Task: estimate the DFT-HSE06 result for V2Rh3 [Immm, #71].
Answer: formation enthalpy -0.47 eV/atom

Task: estimate the DFT (LDA) result for VMo3N4 [P-3m1, #164].
Answer: formation enthalpy -1.02 eV/atom

Q: What does DFT-PBEsol give for PtSiP2 [P-4m2, #115]?
A: The formation enthalpy is -0.35 eV/atom.

Q: What does PET-OMAD-S (machine-learned potential) give for AgCdICl2 [Cm, #8]?
A: The formation enthalpy is -0.73 eV/atom.

Task: estimate the DFT-PBEsol result for Na2ZnO2 [R-3m, #166].
Answer: formation enthalpy -1.12 eV/atom
When Na2ZnO2 (phase not stated) is measured, the formation enthalpy is -188 kcal/mol (298 K).

Q: What does r2SCAN+D4 give for K4Na2Li2Te3Se [Fmm2, #42] (remark: doubtful: it includes the strain energy of another functional's geometry)?
A: The formation enthalpy is -1.23 eV/atom.

Q: What does DFT (LDA) give for NiGeO3 [R3c, #161] (remark: not the ground state; doubtful: it includes the strain energy of another functional's geometry)?
A: The formation enthalpy is -1.51 eV/atom.

Q: What does TM give for calcium hexafluorotitanate [Fm-3m, #225]?
A: The formation enthalpy is -3.67 eV/atom.

Task: estimate the SCAN+rVV10 result for TiCo2Al2 [I4/mmm, #139] (remark: doubtful: it relaxed to a cell whose proportions differ from the given one's by over 8%).
Answer: formation enthalpy -0.39 eV/atom

Task: estimate the r2SCAN+SOC result for RuCu [I41/amd, #141].
Answer: formation enthalpy 0.24 eV/atom

Q: What does DFT-PBEsol give for TaPd5 [Cmmm, #65]?
A: The formation enthalpy is -0.42 eV/atom.

Task: estimate the rMS-RPBEl result for Ga5N3P2 [R3m, #160] (remark: doubtful: it includes the strain energy of another functional's geometry).
Answer: formation enthalpy -0.12 eV/atom

Q: What does DFT-PBEsol give for Li2ZnSiSe4 [I-4]?
A: The formation enthalpy is -0.83 eV/atom.

Task: estimate the DFT-HSE06 result for tungsten diboride [R-3m, #166].
Answer: formation enthalpy -0.35 eV/atom

Q: What does DFT-PBEsol give for BaLi2Se2 [I4/mmm]?
A: The formation enthalpy is -1.57 eV/atom.

Task: estimate the MACE-MPA-0 (machine-learned potential) result for In2SeBr2Cl2 [Fmmm, #69].
Answer: formation enthalpy -0.64 eV/atom

Task: estimate the r2SCAN-L result for HfCuAl5 [P4/mmm, #123].
Answer: formation enthalpy -0.24 eV/atom

Q: What does AM05 give for TiAuZn [P4mm, #99] (remark: doubtful: it includes the strain energy of another functional's geometry)?
A: The formation enthalpy is -0.28 eV/atom.

Task: estimate the MACE-MPA-0 (machine-learned potential) result for Sc2AlN [P63/mmc].
Answer: formation enthalpy -1.13 eV/atom

Task: estimate the MACE-MPA-0 (machine-learned potential) result for Ba2SrCa [F-43m, #216].
Answer: formation enthalpy 0.02 eV/atom

Task: estimate the DFT (LDA) result for LaAgAs [P-6m2, #187].
Answer: formation enthalpy -0.84 eV/atom

Task: estimate the SCAN+rVV10 result for Ir2Si [Fm-3m, #225].
Answer: formation enthalpy -0.53 eV/atom

Task: estimate the DFT (LDA) result for Si4GeSn3 [P2, #3].
Answer: formation enthalpy 0.12 eV/atom

Q: What does DFT (LDA) give for ScPt2Zn3 [P6/mmm, #191]?
A: The formation enthalpy is -0.68 eV/atom.

Task: estimate the DFT (LDA) result for Ag3AlB8 [P6/mmm, #191].
Answer: formation enthalpy 0.36 eV/atom

Task: estimate the DFT-HSE06 result for AgAuGa2Se4 [I-4].
Answer: formation enthalpy -0.50 eV/atom

Task: estimate the DFT-r2SCAN result for CaLaIr [P3m1].
Answer: formation enthalpy -0.47 eV/atom

Q: What does PET-OMat-S (machine-learned potential) give for YAu5 [P-62m, #189]?
A: The formation enthalpy is -0.46 eV/atom.

Task: estimate the DFT-PBEsol result for Li2CuP [F-43m].
Answer: formation enthalpy -0.52 eV/atom

Task: estimate the DFT-PBEsol result for ScPtNiCu [Pmmm, #47].
Answer: formation enthalpy -0.65 eV/atom

Q: What does DFT-r2SCAN give for CaGa2Bi2O7 [R32, #155]?
A: The formation enthalpy is -1.90 eV/atom.

Task: estimate the DFT-HSE06 result for WTiN [C2/m, #12] (remark: doubtful: it includes the strain energy of another functional's geometry).
Answer: formation enthalpy -0.72 eV/atom